{"formula": "Cu2CdSiTeSe3", "sg": "Cm", "xc": "AMSET without the carriers' screening of phonons (r2SCAN's bands fitted to HSE06's, with spin-orbit coupling)", "share of polar phonons in the pure crystal's scattering of electrons at 600 K [%]": 94, "ratio of the best axis's peak power factor with electrons at 600 K by AMSET to the worst axis's at that doping": 1.7, "peak power factor with electrons at 600 K by AMSET along the best axis [μW/(cm K²)]": 8.8, "conductivity with 10¹⁹ electrons per cm³ at 600 K by AMSET [S/cm]": 259, "mobility with 10¹⁹ electrons per cm³ at 600 K by AMSET [cm²/(V s)]": 162}
{"formula": "sulvanite-type Cu3TaTe4", "case": "temperature: 600, bands: hse06, carriers: electrons, doping: 19", "xc": "AMSET without the carriers' screening of phonons (r2SCAN's bands fitted to HSE06's, with spin-orbit coupling)", "share of polar phonons in the pure crystal's scattering of electrons at 600 K [%]": 75, "rate at which polar phonons scatter electrons in the pure crystal at 600 K [per ps]": 24.8, "Seebeck coefficient with 10¹⁹ electrons per cm³ at 600 K by AMSET [μV/K]": -517}
{"formula": "Ge4Te3S", "sg": "R-3m", "case": "temperature: 600, bands: hse06, carriers: electrons, doping: 19", "xc": "AMSET without the carriers' screening of phonons (r2SCAN's bands fitted to HSE06's, with spin-orbit coupling)", "share of polar phonons in the pure crystal's scattering of electrons at 600 K [%]": 82, "rate at which polar phonons scatter electrons in the pure crystal at 600 K [per ps]": 37.7, "conductivity with 10¹⁹ electrons per cm³ at 600 K by AMSET [S/cm]": 157, "Seebeck coefficient with 10¹⁹ electrons per cm³ at 600 K by AMSET [μV/K]": -335}
{"formula": "HgZn2S3", "sg": "Fdd2", "xc": "AMSET without the carriers' screening of phonons (r2SCAN's bands fitted to HSE06's, with spin-orbit coupling)", "share of polar phonons in the pure crystal's scattering of electrons at 600 K [%]": 97, "ratio of the best axis's peak power factor with electrons at 600 K by AMSET to the worst axis's at that doping": 1.1, "peak power factor with electrons at 600 K by AMSET along the best axis [μW/(cm K²)]": 3.3, "conductivity with 10¹⁹ electrons per cm³ at 600 K by AMSET [S/cm]": 92, "mobility with 10¹⁹ electrons per cm³ at 600 K by AMSET [cm²/(V s)]": 58}
{"formula": "Ag2SiTe3", "sg": "Cc", "case": "temperature: 600, bands: hse06, carriers: electrons, doping: 19", "xc": "AMSET without the carriers' screening of phonons (r2SCAN's bands fitted to HSE06's, with spin-orbit coupling)", "share of polar phonons in the pure crystal's scattering of electrons at 600 K [%]": 86, "rate at which polar phonons scatter electrons in the pure crystal at 600 K [per ps]": 31.6, "conductivity with 10¹⁹ electrons per cm³ at 600 K by AMSET [S/cm]": 214, "Seebeck coefficient with 10¹⁹ electrons per cm³ at 600 K by AMSET [μV/K]": -156}
{"formula": "Sr3LaBi3", "sg": "C2", "xc": "AMSET without the carriers' screening of phonons (r2SCAN's bands fitted to HSE06's, with spin-orbit coupling)", "share of polar phonons in the pure crystal's scattering of electrons at 600 K [%]": 91, "ratio of the best axis's peak power factor with electrons at 600 K by AMSET to the worst axis's at that doping": 4.5, "peak power factor with electrons at 600 K by AMSET along the best axis [μW/(cm K²)]": 14.8, "conductivity with 10¹⁹ electrons per cm³ at 600 K by AMSET [S/cm]": 9, "mobility with 10¹⁹ electrons per cm³ at 600 K by AMSET [cm²/(V s)]": 3}
{"formula": "Cd2SbAs", "sg": "Pca2_1", "case": "temperature: 600, bands: hse06, carriers: electrons, doping: 19", "xc": "AMSET without the carriers' screening of phonons (r2SCAN's bands fitted to HSE06's, with spin-orbit coupling)", "share of polar phonons in the pure crystal's scattering of electrons at 600 K [%]": 89, "rate at which polar phonons scatter electrons in the pure crystal at 600 K [per ps]": 48.9, "conductivity with 10¹⁹ electrons per cm³ at 600 K by AMSET [S/cm]": 205, "Seebeck coefficient with 10¹⁹ electrons per cm³ at 600 K by AMSET [μV/K]": -346}
{"formula": "Sr3LuBi3", "sg": "R3c", "xc": "AMSET without the carriers' screening of phonons (r2SCAN's bands fitted to HSE06's, with spin-orbit coupling)", "share of polar phonons in the pure crystal's scattering of electrons at 600 K [%]": 93, "ratio of the best axis's peak power factor with electrons at 600 K by AMSET to the worst axis's at that doping": 5.5, "peak power factor with electrons at 600 K by AMSET along the best axis [μW/(cm K²)]": 16.1, "conductivity with 10¹⁹ electrons per cm³ at 600 K by AMSET [S/cm]": 24, "mobility with 10¹⁹ electrons per cm³ at 600 K by AMSET [cm²/(V s)]": 14}
{"formula": "Cu2ZnSiSe3S", "sg": "Cm", "xc": "AMSET without the carriers' screening of phonons (r2SCAN's bands fitted to HSE06's, with spin-orbit coupling)", "share of polar phonons in the pure crystal's scattering of electrons at 600 K [%]": 94, "ratio of the best axis's peak power factor with electrons at 600 K by AMSET to the worst axis's at that doping": 1.1, "peak power factor with electrons at 600 K by AMSET along the best axis [μW/(cm K²)]": 6.5, "conductivity with 10¹⁹ electrons per cm³ at 600 K by AMSET [S/cm]": 186, "mobility with 10¹⁹ electrons per cm³ at 600 K by AMSET [cm²/(V s)]": 116}
{"formula": "Ag2MgSiSe4", "sg": "I-42m", "xc": "AMSET without the carriers' screening of phonons (r2SCAN's bands fitted to HSE06's, with spin-orbit coupling)", "share of polar phonons in the pure crystal's scattering of electrons at 600 K [%]": 92, "ratio of the best axis's peak power factor with electrons at 600 K by AMSET to the worst axis's at that doping": 1.1, "peak power factor with electrons at 600 K by AMSET along the best axis [μW/(cm K²)]": 4.9, "conductivity with 10¹⁹ electrons per cm³ at 600 K by AMSET [S/cm]": 133, "mobility with 10¹⁹ electrons per cm³ at 600 K by AMSET [cm²/(V s)]": 83}
{"formula": "MgCdSb4", "sg": "F222", "case": "temperature: 600, bands: hse06, carriers: electrons, doping: 19", "xc": "AMSET without the carriers' screening of phonons (r2SCAN's bands fitted to HSE06's, with spin-orbit coupling)", "share of polar phonons in the pure crystal's scattering of electrons at 600 K [%]": 87, "rate at which polar phonons scatter electrons in the pure crystal at 600 K [per ps]": 27.0, "conductivity with 10¹⁹ electrons per cm³ at 600 K by AMSET [S/cm]": 316, "Seebeck coefficient with 10¹⁹ electrons per cm³ at 600 K by AMSET [μV/K]": -199}
{"formula": "Au2SbAsTe2", "sg": "Cc", "case": "temperature: 600, bands: hse06, carriers: electrons, doping: 19", "xc": "AMSET without the carriers' screening of phonons (r2SCAN's bands fitted to HSE06's, with spin-orbit coupling)", "share of polar phonons in the pure crystal's scattering of electrons at 600 K [%]": 76, "rate at which polar phonons scatter electrons in the pure crystal at 600 K [per ps]": 9.3, "conductivity with 10¹⁹ electrons per cm³ at 600 K by AMSET [S/cm]": 695, "Seebeck coefficient with 10¹⁹ electrons per cm³ at 600 K by AMSET [μV/K]": -344}